Computed values

crystal & symmetry & case & method & remark & result & observed \\
\hline
zinc-blende CdS & F-43m & at 6 GPa & DFT (PBEsol) & - & cell parameter a 5.678 Å; calculated density 5.242 g/cm^3; average nearest-neighbour interatomic distance 2.459 Å; shortest Cd nearest-neighbour distance 2.459 Å; maximum distance from Cd to its first-shell neighbors 2.459 Å; relative change in volume ΔV/V_0 -7.741 % & CdS (cubic, F-43m) at ambient pressure: density = 4.82 g/cm³; CdS (zincblende, F-43m) at ambient pressure: a = 5.83 Å (300 K) \\
silver antimony telluride & R3̄m, #166 & - & DFT (PBEsol) & without LO-TO splitting & highest phonon wavenumber at q = 0 (without LO–TO splitting) 145 cm-1 & - \\
zircon lutetium orthovanadate & - & at 3 gigapascals & PET-OMAD-S (machine-learned potential) & - & lowest optical-branch frequency at the BZ center (negative for an imaginary mode) 39.65 cm-1 & - \\
calcium digermanide & P3̄m1, #164 & - & DFT (PBEsol) & - & average volume per atom 22.5 Å³/atom & - \\